DFT results

crystal & symmetry & functional & calculated energy gap [eV] \\
\hline
RuN3O3Br & P63mc & HISS & 2.5 \\